Calculated properties

TASK gives Pt on Si's site with added H near the interface of SiO2 on Si0.75Ge0.25(001) strained to Si (3.4 Å into the Si0.75Ge0.25 from interface 1) (remark: one site in one model; shallow levels aren't counted) an equilibrium charge state with E_F = E_VBM of Si0.75Ge0.25 of 0.00 e and a q (E_F at Si0.75Ge0.25 CBM) of -1 e.

HSE06 hybrid DFT predicts that N on Si's site near the interface of pseudomorphic Si0.75Ge0.25 on Si(001) (0.3 Å into the Si from interface 1) (remark: one site in one model; shallow levels aren't counted) has an equilibrium charge state with E_F = E_VBM of Si0.75Ge0.25 of 1 e and a q (E_F at Si0.75Ge0.25 CBM) of -1 e.

r2SCAN meta-GGA gives V_Ge near the interface of HfO2-capped SiO2 on Si0.75Ge0.25(001) strained to Si (7.3 Å into the Si0.75Ge0.25 from interface 4, the lower (001) face of Si0.75Ge0.25 against SiO2, at a site bonded to 1 Ge + 3 Si) (remark: one site in one model; shallow levels aren't counted; the defect moves or rebonds away from this site) an equilibrium charge state with E_F = E_VBM of Si0.75Ge0.25 of 0.00 e and a q (E_F at Si0.75Ge0.25 CBM) of -2 e.